According to GGA-PBEsol, Pb4CdSTe4 [R-3m] has a calculated minimum direct energy gap of 0.568 eV.

At the AFQMC level, rhombohedral calcium nitride hydride [R-3m, no. 166] shows an E_coh of 3.563 eV per atom.

According to r²SCAN, orthorhombic Pt5Pr [Cmmm, no. 65] has a magnetic moment of 0.34 μB/atom.

At the r²SCAN level, orthorhombic In2CuCa [Cmcm, no. 63] (1 GPa) shows a softest optical mode frequency at q = 0 (negative if unstable) of 71.07 cm^-1.

At the HSE level, LaMnSbO6 [P312] (-2% biaxial strain in the (10-10) plane) shows a softest optical mode frequency at q = 0 (negative if unstable) of 122.1 cm^-1.

According to GGA-PBEsol, rhombohedral Pb3SiGe4 [R3m, no. 160] has an electronic density of states near the Fermi level (within about 0.2 eV) of 0.326 states/eV per atom.

According to r²SCAN, tetragonal SnHg2SiP4 [I-4, no. 82] has a harmonic mean of the directional hole effective masses of 0.185 m_e.

At the GGA-PBEsol level, trigonal Ta2Hf2CN3 [P3m1, no. 156] shows a formation energy from the elements of -1.34 eV per atom.

According to N12, orthorhombic ZnRhCa [Imma, no. 74] has a calculated band-gap energy of 0.00 eV.

According to HSE, rhombohedral AlGa3Zn2O8 [R-3m, no. 166] ((0001) biaxial strain, ε∥ = +3%, ε⊥ = 0) has a calculated minimum direct energy gap of 4.254 eV.

At the HSE level, tetragonal Au2IrMg3 [P4/mmm, no. 123] shows an elastic stiffness coefficient c33 of 119.2 GPa, an elastic stiffness coefficient c44 of 65.06 GPa, a νH of 0.301, a polycrystalline longitudinal elastic wave velocity vl of 3.901 km s⁻¹, a vt (polycrystal) of 2.082 km s⁻¹ and an elastic Debye temperature θD of 271.4 K.

At the r²SCAN level, tetragonal ZrTi4C4 [I4/m, no. 87] shows an electronic density of states near the Fermi level (within about 0.2 eV) of 0.277 states/eV per atom.

At the LDA level, tetragonal SnAg4Sb [P4/mmm, no. 123] ((110) in-plane biaxial strain of +1.5%) shows a mean atomic volume of 19.1 Å^3/atom.

At the LDA level, monoclinic SiSTe [P21/c, no. 14] (remark: doubtful: it includes the strain energy of another functional's geometry) shows a formation energy from the elements of -0.33 eV per atom.

According to optB88-vdW, tetragonal CaPb2SbBr2Cl [P4/mmm, no. 123] has a mean atomic volume of 34.0 Å^3/atom.

At the GGA-PBEsol level, trigonal ZnHg2 [P-3m1, no. 164] shows a mean atomic volume of 20.4 Å^3/atom.

At the r²SCAN level, trigonal Hg6SSe4Te [P3m1, no. 156] shows a formation energy from the elements of -0.22 eV per atom.

At the r²SCAN level, chalcopyrite magnesium silicon phosphide [I-42d, no. 122] shows an elastic stiffness coefficient c33 of 90.00 GPa, an elastic stiffness coefficient c44 of 57.47 GPa, a νH of 0.293, a polycrystalline longitudinal elastic wave velocity vl of 7.580 km s⁻¹, a vt (polycrystal) of 4.101 km s⁻¹ and an elastic Debye temperature θD of 495.7 K.

At the r²SCAN level, tetragonal MoNbN [P4/nmm, no. 129] ((001) in-plane biaxial strain of +2%) shows an electronic density of states near the Fermi level (within about 0.2 eV) of 0.339 states/eV per atom, an energy difference ΔE with respect to the unstrained lattice of 19.80 meV/atom and an average in-plane stress (tensile positive) of 12.23 GPa.

According to mBEEF, tetragonal Sn4CuCo [P4/mmm, no. 123] has a mean atomic volume of 20.2 Å^3/atom.

According to r²SCAN+rVV10, monoclinic GaTaSCl4 [C2, no. 5] (remark: without LO-TO splitting) has a maximum zone-center phonon frequency (no LO-TO splitting) of 492 cm^-1.

According to WC, trigonal AgYS2 [P-3m1, no. 164] has a harmonic mean of the directional hole effective masses of 0.404 m_e.

At the rVV10 level, monoclinic NbZrSe4 [P2/m, no. 10] shows a mean atomic volume of 24.2 Å^3/atom.

At the r²SCAN level, orthorhombic Ga2Co3FeCr2C2 [Fmmm, no. 69] shows a formation energy from the elements of -0.02 eV per atom.

According to vdW-DF3-opt1, hexagonal RhScMg [P-62m, no. 189] has an electronic density of states near the Fermi level (within about 0.2 eV) of 0.629 states/eV per atom.

According to SevenNet-l3i5+D3(BJ) (machine-learned potential), LuAlCO [R-3m] has an elastic stiffness coefficient c44 of 101.9 GPa, a νH of 0.259, a polycrystalline longitudinal elastic wave velocity vl of 6.496 km s⁻¹, a vt (polycrystal) of 3.703 km s⁻¹ and an elastic Debye temperature θD of 528.0 K.

According to GGA-PBEsol, tetragonal Nb2V [I4/mmm, no. 139] has a softest optical mode frequency at q = 0 (negative if unstable) of 172.2 cm^-1.

According to r²SCAN, trigonal Zn2Au2Ba3As4 [P-3m1, no. 164] (remark: doubtful: differences from other cells or methods may come from unequal k-meshes, smearings or other settings) has a softest optical mode frequency at q = 0 (negative if unstable) of 34.43 cm^-1.

At the WC level, tetragonal CuLa2Ca [P4mm, no. 99] shows an electronic density of states near the Fermi level (within about 0.2 eV) of 1.177 states/eV per atom and a mean Fermi speed of 2.650 10⁵ m/s.

At the vdW-DF-cx level, tetragonal Al4Ag [I4/mmm, no. 139] shows a softest optical mode frequency at q = 0 (negative if unstable) of 61.29 cm^-1.

According to HSE, monoclinic CdCl3 [C2, no. 5] has a calculated band-gap energy of 4.21 eV.

According to vdW-DF2, monoclinic NbTaHf2C4 [P2/m, no. 10] has a mean atomic volume of 12.5 Å^3/atom.